DFT results

[r²SCAN+D3(BJ)-ATM] As2SSeBrCl [Pm] (remark: doubtful): hole effective mass m_h* harmonically averaged over directions = 1.983 m_e
[GGA-PBEsol] rhombohedral LuGaAl₂O₆ [R3]: hole effective mass m_h* harmonically averaged over directions = 1.875 m_e
[r²SCAN] WMoO6 [Pmn21]: hole effective mass m_h* harmonically averaged over directions = 1.738 m_e
[LDA] rhombohedral In₂Ga₂AlP₅ [R3m]: hole effective mass m_h* harmonically averaged over directions = 0.197 m_e
[GLLB-SC] rhombohedral BiSbSeTe₂ [R3m] (remark: doubtful: the gap is so narrow that the bands may be inverted): hole effective mass m_h* harmonically averaged over directions = 0.096 m_e
[PBEsol+D3] AlGaCl6 [C2]: hole effective mass m_h* harmonically averaged over directions = 1.504 m_e
[GGA-PBE] trigonal TiSi₃C₄ [P3m1]: hole effective mass m_h* harmonically averaged over directions = 0.620 m_e
[GGA-PBE] orthorhombic YScAl₂N₄ [Cmmm]: hole effective mass m_h* harmonically averaged over directions = 0.271 m_e, highest zone-center phonon frequency of the computed cell = 717.8 cm^-1
[GGA-PBEsol] monoclinic RbNa₃Li₄O₄ [Pm] (remark: doubtful): hole effective mass m_h* harmonically averaged over directions = 3.182 m_e
[r²SCAN+D3(BJ)] monoclinic In₄Ga₂Se₃S₃ [Cm]: hole effective mass m_h* harmonically averaged over directions = 0.395 m_e
[vdW-DF-C09] tetragonal TiBrCl [P4/nmm]: hole effective mass m_h* harmonically averaged over directions = 1.726 m_e, largest local spin magnetic moment μ_spin = 1.863 μ_B
[LDA] In2Ga3AlP6 [C2]: hole effective mass m_h* harmonically averaged over directions = 0.204 m_e
[PBEsol+D3(BJ)] In2SiGeO7 [Cm] (remark: doubtful): hole effective mass m_h* harmonically averaged over directions = 1.744 m_e
[mBJ] orthorhombic Sc₂TaNbO₈ [C222] (remark: doubtful): hole effective mass m_h* harmonically averaged over directions = 2.268 m_e
[LAK] Pb3S2Se [P-3m1] (remark: doubtful): hole effective mass m_h* harmonically averaged over directions = 0.150 m_e
[r²SCAN] trigonal LiCuInGaO₄ [P3m1] (remark: doubtful): hole effective mass m_h* harmonically averaged over directions = 4.495 m_e
[PBE+D3(BJ)] monoclinic Li₃Al₂GaS₆ [C2]: hole effective mass m_h* harmonically averaged over directions = 0.568 m_e, shear modulus (VRH average) = 20.77 GPa, Young's modulus E in the Hill approximation = 50.23 GPa, highest zone-center phonon frequency of the computed cell = 546.6 cm^-1, mixing enthalpy with respect to P-4m2 LiAlS₂ and P-4m2 LiGaS₂ = 1.257 meV atom⁻¹
[rev-vdW-DF2] W3S3TeSe2 [Cm]: hole effective mass m_h* harmonically averaged over directions = 0.836 m_e, shear modulus (VRH average) = 36.07 GPa, Young's modulus E in the Hill approximation = 88.06 GPa, Voigt-Reuss-Hill Poisson ratio ν_VRH = 0.221
[GGA-PBE] monoclinic Ge₂SnN₄ [Pm] (remark: doubtful): hole effective mass m_h* harmonically averaged over directions = 4.612 m_e
[r²SCAN] Ac4O4BrCl3 [I4mm] (remark: doubtful): hole effective mass m_h* harmonically averaged over directions = 1.694 m_e
[r²SCAN+rVV10] orthorhombic germanium selenide, 2D form, 3 layers: hole effective mass m_h* harmonically averaged over directions = 0.302 m_e
[r²SCAN] monoclinic Zn₇Hg₂S₃Te₆ [Cm]: hole effective mass m_h* harmonically averaged over directions = 0.198 m_e, mixing enthalpy with respect to P3m1 Hg₃STe₂ and P3m1 Zn₃STe₂ = 7.171 meV atom⁻¹
[PBE+D3(BJ)] monoclinic Bi₂Sb₂Se₃STe₂ [Pm], 2D form, 2 layers: hole effective mass m_h* harmonically averaged over directions = 0.761 m_e
[GGA-PBEsol] monoclinic RbAgTiO₃ [C2/c] (remark: doubtful): hole effective mass m_h* harmonically averaged over directions = 2.116 m_e